Crystal; Space group; Functional; Result
KPb2InCl6; R3; r²SCAN+rVV10; "electron density of states mass 6.9 m_e; effective density of conduction states at 300 K 4.6e+20 per cm³; distance to the next conduction band 0.37 eV; hole mass 2.6 m_e; hole density of states mass 2.5 m_e; effective density of valence states at 300 K 1e+20 per cm³"
RbRhAs2O7; #2; r²SCAN; "electron density of states mass 3.6 m_e; effective density of conduction states at 300 K 1.7e+20 per cm³; distance to the next conduction band 0.16 eV; hole mass 5.2 m_e; hole density of states mass 5.8 m_e; effective density of valence states at 300 K 3.5e+20 per cm³"
FrMnCmSe3; Cmcm; r²SCAN+rVV10; "electron density of states mass 3.8 m_e; effective density of conduction states at 300 K 1.8e+20 per cm³; distance to the next conduction band of its spin 0.04 eV; hole mass 3.5 m_e; hole density of states mass 5.6 m_e; effective density of valence states at 300 K 3.4e+20 per cm³"
CaCu2O3; Pmmn; r²SCAN; "electron density of states mass 15 m_e; effective density of conduction states at 300 K 1.4e+21 per cm³; distance to the next conduction band of its spin 0.00 eV; hole mass 1.2 m_e; hole density of states mass 8.0 m_e; effective density of valence states at 300 K 5.7e+20 per cm³"
Ca2HfVO6; P21/c; r²SCAN+U; "electron density of states mass 2.1 m_e; effective density of conduction states at 300 K 7.7e+19 per cm³; distance to the next conduction band of its spin 0.00 eV; distance to the conduction bottom of the other spin 0.70 eV; hole mass 6.9 m_e; hole density of states mass 6.4 m_e"
BaAg2GeTeS3; #1; r²SCAN+rVV10; "electron density of states mass 0.53 m_e; effective density of conduction states at 300 K 9.6e+18 per cm³; distance to the next conduction band 1.73 eV; hole mass 0.47 m_e; hole density of states mass 0.51 m_e; effective density of valence states at 300 K 9.2e+18 per cm³"
Ba2LuCrO6; #225; r²SCAN+U; "electron density of states mass 2.8 m_e; effective density of conduction states at 300 K 1.2e+20 per cm³; distance to the next conduction band of its spin 0.00 eV; distance to the conduction bottom of the other spin 1.00 eV; hole mass 5.3 m_e; hole density of states mass 8.6 m_e"
ZnCoF4; #14; r²SCAN+U; "electron density of states mass 0.49 m_e; effective density of conduction states at 300 K 8.5e+18 per cm³; distance to the next conduction band of its spin 0.22 eV; hole mass 18 m_e; hole density of states mass 19 m_e; effective density of valence states at 300 K 2.1e+21 per cm³"
FrFe(SeO4)2; #148; r²SCAN+U; "electron density of states mass 14 m_e; effective density of conduction states at 300 K 1.4e+21 per cm³; distance to the next conduction band of its spin 0.00 eV; hole mass 13 m_e; hole density of states mass 13 m_e; effective density of valence states at 300 K 1.2e+21 per cm³"
MnGa2MoO8; #65; r²SCAN+U; "electron density of states mass 0.92 m_e; effective density of conduction states at 300 K 2.2e+19 per cm³; distance to the next conduction band of its spin 0.86 eV; hole mass 2.0 m_e; hole density of states mass 2.0 m_e; effective density of valence states at 300 K 7e+19 per cm³"
Tl3CeAc2Se6; C2/m; r²SCAN+rVV10; "electron density of states mass 10 m_e; effective density of conduction states at 300 K 8.2e+20 per cm³; distance to the next conduction band of its spin 0.00 eV; distance to the conduction bottom of the other spin 0.39 eV; hole density of states mass 20 m_e; effective density of valence states at 300 K 2.2e+21 per cm³"
RbVF4; #65; r²SCAN+U; "electron density of states mass 21 m_e; effective density of conduction states at 300 K 2.4e+21 per cm³; distance to the next conduction band of its spin 1.29 eV; hole density of states mass 31 m_e; effective density of valence states at 300 K 4.3e+21 per cm³; distance to the next valence band of its spin 0.13 eV"